amorphous InGaZnO4 (cooled at 3 K/ps), In atom (bonded to 5 O; 2.60 Å from the defect) at interstitial H (charge +1; as a hydroxyl; nearest metals Ga at 2.4 Å, In at 2.6 Å, Zn at 2.7 Å, Zn at 2.7 Å and Ga at 2.9 Å) | r2SCAN meta-GGA (remark: not checked against measurements; a learned potential made the glass; without the cell's charged background, about 0.2 eV higher per unit of positive charge; with the core hole its sign may differ) | initial-state In 1s binding-energy shift (relative to its element's mean in the defect-free film): 0.27 eV | initial-state In 1s binding-energy shift (relative to the same atom without the defect): 0.12 eV
Mo(110) with a terrace Br density of 0.9 per nm², etch step *MoBr3 + *Br → MoBr4(g) (the Mo is an adatom, and takes Br from the terrace), periodic surface cell, 1.12 nm² in area | r2SCAN+rVV10 (remark: not checked against measurements; the initial surface has a lower form) | reaction energy (to the adsorbed product in its lowest form found): 0.17 eV
GePt3 (I4/mcm), r²SCAN geometry | r2SCAN + spin-orbit coupling (remark: the lattice has imaginary phonons at 295 K in one or more functionals) | mean Fermi velocity: 2.81 ×10⁵ m/s
the gas-phase ligand exchange Al(CH3CH(CH3)O)(CH3)2 + SiH3N(CH3)2 → Al(N(CH3)2)(CH3)2 + SiH3OCH(CH3)2 | collision-limit rate theory on ωB97M-V//ωB97X-D3(BJ) (remark: not checked against measurements; no saddle was found, and the real rate may be far lower) | log10 of an upper bound on the rate constant in cm³ molecule⁻¹ s⁻¹ (100 °C, high-pressure limit): -11.1 | log10 of an upper bound on the rate constant in cm³ molecule⁻¹ s⁻¹ (200 °C, high-pressure limit): -10.9 | log10 of an upper bound on the rate constant in cm³ molecule⁻¹ s⁻¹ (300 °C, high-pressure limit): -10.7 | log10 of an upper bound on the rate constant in cm³ molecule⁻¹ s⁻¹ (400 °C, high-pressure limit): -10.6